First-principles data

[HSE06 on r2SCAN geometries] InGaZnO4 quenched into the amorphous state at 270 K ps⁻¹, Zn atom (neighbours O at 1.95, 1.97 and 1.98 Å; nearest metal Zn at 2.69 Å; 1.92 Å from the defect) at an O vacancy (charge +1; the missing O was bonded to 2 In and 2 Zn; nearest metals Zn at 1.9 Å, In at 2.2 Å, In at 2.3 Å, Zn at 2.5 Å and Zn at 3.2 Å) (remark: a learned potential made the glass; this form is never the stable one in HSE06): s-orbital spin population in the atom's PAW sphere = 0.032 electrons, on-site p spin magnetisation within the PAW radius = 0.032 electrons, nd↑ − nd↓ in the atom's PAW sphere = 0.005 electrons
[LAK on r2SCAN geometries] amorphous In-Ga-Zn-O (In:Ga:Zn = 3:1:2), O atom (neighbours Ga at 1.85 Å (which has 3 O), Zn at 1.99 Å (4 O), In at 2.22 Å (6 O); 2.9 Å from the defect) at an O vacancy holding one H (charge 0; as H on metal; the missing O was bonded to 3 In and 1 Ga; nearest metals Zn at 1.7 Å, Ga at 1.8 Å, In at 2.5 Å, Zn at 2.9 Å and Zn at 3.5 Å) (remark: a learned potential made the glass; this form is never the stable one in HSE06): s-orbital spin population in the atom's PAW sphere = 0.006 electrons, on-site p spin magnetisation within the PAW radius = 0.055 electrons
[r²SCAN] amorphous Ga-Zn oxide (Ga:Zn = 1:2), O atom (neighbours Ga at 1.85 Å (which has 4 O), Zn at 1.95 Å (4 O), Zn at 1.97 Å (4 O); 4.94 Å from the defect) at an O vacancy holding one H (charge 0; as H on metal; the missing O was bonded to 4 Zn; nearest metals Zn at 1.7 Å, Zn at 2.0 Å, Zn at 2.3 Å, Zn at 2.7 Å and Zn at 3.2 Å) (remark: a learned potential made the glass; it may ionize in a larger cell; this form is never the stable one in HSE06): s-orbital spin population in the atom's PAW sphere = 0.008 electrons, on-site p spin magnetisation within the PAW radius = 0.047 electrons
[HSE06 on r2SCAN geometries] amorphous ternary oxide containing indium and zinc in a mole ratio of 2 to 1, O atom (neighbours In at 2.14 Å (which has 4 O), In at 2.16 Å (5 O), In at 2.24 Å (5 O), In at 2.43 Å (6 O); 3.0 Å from the defect) at an O vacancy (charge +1; the missing O was bonded to 3 In; nearest metals In at 1.8 Å, In at 2.3 Å, In at 3.4 Å, In at 3.6 Å and In at 3.7 Å) (remark: a learned potential made the glass; it may ionize in a larger cell; this form is never the stable one in HSE06): s-orbital spin population in the atom's PAW sphere = 0.008 electrons, on-site p spin magnetisation within the PAW radius = 0.061 electrons
[LAK on r2SCAN geometries] amorphous Ga-Zn oxide (Ga:Zn = 1:5), Ga atom (neighbours O at 1.85, 1.86 and 1.87 Å; nearest metal Zn at 3.05 Å; 1.67 Å from the defect) with the most spin in its sphere at an O vacancy (charge +1; the missing O was bonded to 1 Ga and 2 Zn; nearest metals Ga at 1.7 Å, Zn at 1.9 Å, Zn at 2.0 Å, Ga at 3.1 Å and Zn at 3.2 Å) (remark: a learned potential made the glass; this form is never the stable one in HSE06): s-orbital spin population in the atom's PAW sphere = 0.073 electrons, on-site p spin magnetisation within the PAW radius = 0.091 electrons, nd↑ − nd↓ in the atom's PAW sphere = 0.006 electrons
[LAK on r2SCAN geometries] amorphous In-Ga-Zn-O (In:Ga:Zn = 1:1:2), In atom (neighbours O at 2.10, 2.13, 2.15, 2.21 and 2.38 Å; nearest metal Zn at 3.00 Å; 2.2 Å from the defect) at an O vacancy (charge +1; the missing O was bonded to 1 In and 2 Zn; nearest metals Zn at 1.7 Å, Zn at 2.2 Å, In at 2.2 Å, Zn at 2.8 Å and In at 3.2 Å) (remark: a learned potential made the glass; it may ionize in a larger cell; this form is never the stable one in HSE06): s-orbital spin population in the atom's PAW sphere = 0.021 electrons, on-site p spin magnetisation within the PAW radius = 0.015 electrons, nd↑ − nd↓ in the atom's PAW sphere = 0.007 electrons
[LAK on r2SCAN geometries] amorphous ternary oxide containing indium and zinc in a mole ratio of 1 to 5, O atom (neighbours Zn at 1.95 Å (which has 3 O), Zn at 2.00 Å (4 O), Zn at 2.02 Å (3 O), Zn at 2.06 Å (4 O); 2.53 Å from the defect) at an O vacancy (charge +1; the missing O was bonded to 1 In and 3 Zn; nearest metals Zn at 1.3 Å, Zn at 1.7 Å, Zn at 2.3 Å, In at 2.6 Å and Zn at 3.3 Å) (remark: a learned potential made the glass; it may ionize in a larger cell; this form is never the stable one in HSE06): s-orbital spin population in the atom's PAW sphere = 0.008 electrons, on-site p spin magnetisation within the PAW radius = 0.061 electrons
[r²SCAN] amorphous ternary oxide containing indium and gallium in a mole ratio of 1 to 5, Ga atom (neighbours O at 1.83, 1.87, 1.87 and 1.88 Å; nearest metal Ga at 3.01 Å; 4.72 Å from the defect) at an O vacancy (charge +1; the missing O was bonded to 1 In and 2 Ga; nearest metals In at 2.0 Å, Ga at 2.0 Å, Ga at 3.1 Å, Ga at 3.1 Å and Ga at 3.5 Å) (remark: a learned potential made the glass; this form is never the stable one in HSE06): s-orbital spin population in the atom's PAW sphere = 0.007 electrons, on-site p spin magnetisation within the PAW radius = 0.006 electrons, nd↑ − nd↓ in the atom's PAW sphere = 0.001 electrons
[LAK on r2SCAN geometries] amorphous In-Ga-Zn-O (In:Ga:Zn = 2:3:1), O atom (neighbours Ga at 1.84 Å (which has 3 O), Ga at 1.88 Å (4 O), In at 2.48 Å (6 O); 3.01 Å from the defect) at an O vacancy (charge +1; the missing O was bonded to 1 In and 2 Ga; nearest metals Ga at 1.8 Å, In at 2.3 Å, Ga at 2.6 Å, Ga at 3.4 Å and Ga at 3.8 Å) (remark: a learned potential made the glass; this form is never the stable one in HSE06): s-orbital spin population in the atom's PAW sphere = 0.005 electrons, on-site p spin magnetisation within the PAW radius = 0.067 electrons
[LAK on r2SCAN geometries] amorphous In-Ga-Zn-O (In:Ga:Zn = 1:2:1), Zn atom (neighbours O at 1.93, 1.98, 2.02 and 2.04 Å; nearest metal Ga at 2.82 Å; 3.84 Å from the defect) at an O vacancy (charge +1; the missing O was bonded to 1 In and 2 Ga; nearest metals Ga at 1.6 Å, Ga at 2.8 Å, In at 2.8 Å, In at 2.9 Å and Zn at 3.2 Å) (remark: a learned potential made the glass; this form is never the stable one in HSE06): s-orbital spin population in the atom's PAW sphere = 0.003 electrons, on-site p spin magnetisation within the PAW radius = 0.000 electrons, nd↑ − nd↓ in the atom's PAW sphere = 0.002 electrons
[r²SCAN] amorphous In-Ga-Zn-O (In:Ga:Zn = 1:4:1), Ga atom (neighbours O at 1.82, 1.84 and 1.85 Å; nearest metal Zn at 3.04 Å; 1.84 Å from the defect) with the most spin in its sphere at an O vacancy (charge +1; the missing O was bonded to 3 Ga; nearest metals Ga at 1.8 Å, Ga at 2.0 Å, Ga at 2.2 Å, Zn at 2.9 Å and Ga at 2.9 Å) (remark: a learned potential made the glass; it may ionize in a larger cell; this form is never the stable one in HSE06): s-orbital spin population in the atom's PAW sphere = 0.100 electrons, on-site p spin magnetisation within the PAW radius = 0.091 electrons, nd↑ − nd↓ in the atom's PAW sphere = 0.006 electrons
[r²SCAN] amorphous Ga2O3 (a-Ga2O3), Ga atom (neighbours O at 1.87, 1.88, 1.89 and 2.28 Å; H at 1.69 Å; nearest metal Ga at 2.83 Å; 1.69 Å from the defect) at an O vacancy holding one H (charge 0; as H on metal; the missing O was bonded to 3 Ga; nearest metals Ga at 1.7 Å, Ga at 2.0 Å, Ga at 2.2 Å, Ga at 3.0 Å and Ga at 3.4 Å) (remark: a learned potential made the glass; this form is never the stable one in HSE06): s-orbital spin population in the atom's PAW sphere = 0.039 electrons, on-site p spin magnetisation within the PAW radius = 0.038 electrons, nd↑ − nd↓ in the atom's PAW sphere = 0.009 electrons